Computed values

At the LAK on r²SCAN geometries level, an O atom (neighbours Ga at 1.92 Å (which has 4 O), Zn at 2.13 Å (4 O), Zn at 2.13 Å (4 O), In at 2.28 Å (4 O); 4.52 Å from the defect) at an O vacancy (charge +1; the missing O was bonded to 2 In, 1 Ga and 1 Zn; nearest metals Ga at 2.2 Å, Zn at 2.2 Å, In at 2.4 Å, In at 2.7 Å and In at 3.2 Å) in amorphous oxide with a metal composition of In:Ga:Zn = 2:1:1 (remark: not checked against measurements; a learned potential made the glass; this form is never the stable one in HSE06) shows a ¹⁷O isotropic hyperfine coupling constant of -62.5 MHz, a smallest-magnitude principal component of the oxygen-17 hyperfine interaction of -54.2 MHz, a principal ¹⁷O hyperfine coupling constant of intermediate magnitude of -54.5 MHz and an oxygen-17 principal hyperfine parameter A of largest magnitude of -78.9 MHz.
At the LAK on r²SCAN geometries level, an O atom (neighbours Ga at 1.86 Å (which has 4 O), Ga at 1.87 Å (3 O), Ga at 1.94 Å (4 O); 3.0 Å from the defect) at an O vacancy with two H 3.0 Å away (charge +1; as H2; the missing O was bonded to 1 Ga and 2 Zn; the metals nearest to the vacant site are Ga at 1.8 Å, Zn at 2.6 Å, Zn at 2.8 Å, In at 3.1 Å and Ga at 3.7 Å) in low-density amorphous structure of InGaZnO₄ at 4.75 grams per cubic centimetre (remark: not checked against measurements; a learned potential made the glass; the structure isn't a minimum in HSE06; this form is never the stable one in HSE06) shows a ¹⁷O isotropic hyperfine coupling constant of -47.3 MHz, a smallest-magnitude principal component of the oxygen-17 hyperfine interaction of -35.6 MHz, a principal ¹⁷O hyperfine coupling constant of intermediate magnitude of -35.9 MHz and an oxygen-17 principal hyperfine parameter A of largest magnitude of -70.2 MHz.
According to DFT-r2SCAN, an O atom (neighbours In at 2.13 Å (which has 5 O), In at 2.20 Å (4 O), In at 2.23 Å (6 O), In at 2.36 Å (6 O); 3.44 Å from the defect) at an O vacancy holding one H (charge 0; as H on metal; the missing O was bonded to 4 In; nearest metals In at 1.9 Å, In at 2.0 Å, In at 2.5 Å, In at 2.9 Å and In at 4.1 Å) in amorphous oxide with a metal composition of In:Ga:Zn = 10:1:1 (remark: not checked against measurements; a learned potential made the glass; it may ionize in a larger cell; this form is never the stable one in HSE06) has a ¹⁷O isotropic hyperfine coupling constant of -52.4 MHz, a smallest-magnitude principal component of the oxygen-17 hyperfine interaction of -44.0 MHz, a principal ¹⁷O hyperfine coupling constant of intermediate magnitude of -44.0 MHz and an oxygen-17 principal hyperfine parameter A of largest magnitude of -69.1 MHz.
According to HSE06 on r²SCAN geometries, an O atom (neighbours Ga at 1.96 Å (which has 3 O), Ga at 2.06 Å (5 O), In at 2.16 Å (5 O), Zn at 2.16 Å (5 O); 4.1 Å from the defect) at an O vacancy holding one H (charge 0; as H on metal; the missing O was bonded to 2 Ga and 1 Zn; nearest metals Ga at 1.7 Å, Zn at 1.9 Å, Ga at 2.3 Å, Zn at 3.0 Å and In at 3.4 Å) in amorphous oxide with a metal composition of In:Ga:Zn = 2:1:2 (remark: not checked against measurements; a learned potential made the glass; it may ionize in a larger cell; this form is never the stable one in HSE06) has a ¹⁷O isotropic hyperfine coupling constant of -77.8 MHz, a smallest-magnitude principal component of the oxygen-17 hyperfine interaction of -67.5 MHz, a principal ¹⁷O hyperfine coupling constant of intermediate magnitude of -68.5 MHz and an oxygen-17 principal hyperfine parameter A of largest magnitude of -97.2 MHz.
At the LAK on r²SCAN geometries level, an O atom (neighbours Ga at 1.87 Å (which has 4 O), Ga at 1.88 Å (3 O), Ga at 1.91 Å (4 O); 3.26 Å from the defect) at an O vacancy holding one H (charge 0; as H on metal; the missing O was bonded to 1 Ga and 2 Zn; nearest metals Zn at 1.6 Å, Ga at 1.9 Å, Zn at 1.9 Å, Ga at 3.3 Å and Ga at 3.4 Å) in amorphous GaZnO_x (Ga/Zn = 1/1) (remark: not checked against measurements; a learned potential made the glass; this form is never the stable one in HSE06) shows a ¹⁷O isotropic hyperfine coupling constant of -121 MHz, a smallest-magnitude principal component of the oxygen-17 hyperfine interaction of -109 MHz, a principal ¹⁷O hyperfine coupling constant of intermediate magnitude of -110 MHz and an oxygen-17 principal hyperfine parameter A of largest magnitude of -145 MHz.
According to HSE06 on r²SCAN geometries, an O atom (neighbours Zn at 1.99 Å (which has 4 O), Zn at 2.02 Å (4 O), In at 2.11 Å (3 O), In at 2.19 Å (6 O); 3.36 Å from the defect) at an O vacancy holding one H (charge 0; as H on metal; the missing O was bonded to 2 In and 2 Zn; nearest metals In at 1.7 Å, In at 2.1 Å, Zn at 2.5 Å, Zn at 2.7 Å and Zn at 2.9 Å) in amorphous In-Ga-Zn oxide (In:Ga:Zn = 5:1:6) (remark: not checked against measurements; a learned potential made the glass; it may ionize in a larger cell; this form is never the stable one in HSE06) has a ¹⁷O isotropic hyperfine coupling constant of -43.1 MHz, a smallest-magnitude principal component of the oxygen-17 hyperfine interaction of -31.4 MHz, a principal ¹⁷O hyperfine coupling constant of intermediate magnitude of -31.6 MHz and an oxygen-17 principal hyperfine parameter A of largest magnitude of -66.2 MHz.
According to HSE06 on r²SCAN geometries, an O atom (neighbours Ga at 1.86 Å (which has 4 O), Ga at 1.98 Å (4 O), In at 2.14 Å (6 O); 3.08 Å from the defect) at an O vacancy holding one H (charge 0; as H on metal; the missing O was bonded to 1 In and 2 Ga; nearest metals Ga at 1.7 Å, Ga at 1.9 Å, Ga at 3.0 Å, Ga at 3.2 Å and In at 3.3 Å) in amorphous InGaO_x (In/Ga = 1/2) (remark: not checked against measurements; a learned potential made the glass; it may ionize in a larger cell; this form is never the stable one in HSE06) has a ¹⁷O isotropic hyperfine coupling constant of -88.0 MHz, a smallest-magnitude principal component of the oxygen-17 hyperfine interaction of -74.0 MHz, a principal ¹⁷O hyperfine coupling constant of intermediate magnitude of -74.0 MHz and an oxygen-17 principal hyperfine parameter A of largest magnitude of -117 MHz.